Computed values

Crystal; Symmetry; System; Functional; Remark; γ_surf [J/m²]
trigonal Hg2CuPtPd2(10-12); No. 156; -; DFT (r2SCAN); -; 1.00
cubic RhLu3O6(111); No. 206; -; r²SCAN+rVV10; -; 1.44
tetragonal CoFe4SiB2(105); No. 140; -; DFT (r2SCAN); -; 2.42
CuAlTe2; I-42d; (112) surface; DFT (r2SCAN); may be polar; 0.52
hexagonal Co2Fe3Y(20-21); No. 191; -; DFT (r2SCAN); -; 2.10
cubic BePd(111); No. 198; -; DFT (r2SCAN); -; 1.75
tetragonal Al2PtMn4B4O12(310); No. 121; -; r²SCAN+U; -; 1.16
orthorhombic BeFe2CeB5(010); No. 44; -; DFT (r2SCAN); -; 2.53
orthorhombic TiP2S6(111); No. 43; -; DFT (r2SCAN); -; 0.17
4H-barium manganese trioxide(10-10); No. 194; another cut; r²SCAN+U; -; 1.13
Ca3LaNi2Co2N4; Cmm2; (021) surface; DFT (r2SCAN); -; 1.28
monoclinic V2CrO7(001); No. 15; -; DFT (r2SCAN); -; 0.64
rhombohedral BC3N(0001); No. 160; -; DFT (r2SCAN); may be polar; 5.31
Nb2Mn3Be; R-3m; (0001) surface, no spin; DFT (PBEsol); -; 3.21
rhombohedral GaFeMnNi3O8(01-12); No. 160; -; r²SCAN+U; may be polar; 1.55
Li2O; P-3; (01-11) surface; DFT (r2SCAN); -; 0.60
HfW4C5; P63/mmc; (10-10) surface; DFT (r2SCAN); -; 3.30
cubic Sn3PbSe4(310); No. 221; -; r²SCAN+rVV10; -; 0.36
α-strontium dibromide(211); -; -; DFT (r2SCAN); -; 0.22
monoclinic Fe4Mn3CrTi3Zr(11-1); No. 8; -; DFT (r2SCAN); -; 2.33
ε-iron monosilicide(201); No. 198; -; DFT (r2SCAN); -; 2.13
triclinic Ti3Ca4Sr4Ge5O24(110); No. 1; -; DFT (r2SCAN); -; 1.30
CeSiC2; I-42d; (211) surface; DFT (r2SCAN); -; 1.40
Fe3Co2Be; P4/mmm; (103) surface; DFT (r2SCAN); -; 2.49
orthorhombic trigermanium tetranitride (Ge3N4); No. 62; (301) surface plane; DFT (r2SCAN); -; 1.24
monoclinic Zn3HgSe3S(221); No. 8; -; r²SCAN+rVV10; -; 0.50
Hf2ZrNi9; P63/mmc; (0001) surface, no spin; DFT (r2SCAN); -; 2.23
Zr2TiO6; P-1; (10-2) surface; DFT (r2SCAN); -; 0.80
Hg3Cd4Te6I2; Cm; (201) surface; r²SCAN+rVV10; -; 0.28
monoclinic W2O5I2(100); No. 15; -; r²SCAN+D4; -; 0.11
orthorhombic carbon monoxide (CO); No. 62; (101) surface plane; r²SCAN+rVV10; -; 0.05
hexagonal Os6MnTc(20-21); No. 187; -; DFT (r2SCAN); -; 3.36